According to r2SCAN+rVV10, a surface Ir atom (bonded to O and 9 Ir, and to Br of the adsorbate; 1.1 Å below the adsorbate-free surface's top heavy atom) beside intact adsorbed SiBr4 on Ir(111)-(2×2) with 0.25 ML of O in fcc sites (coverage 0.98 × 10¹⁴ cm⁻²) (remark: at best metastable, as a reacted form is lower) has an interatomic distance between bonded Ir and O atoms of 2.04 angstrom, a smallest bonded Ir–Ir distance of 2.62 angstrom, a max. Ir-Ir bond distance of 2.91 angstrom and a d(Ir–Br_ads) of 2.67 angstrom.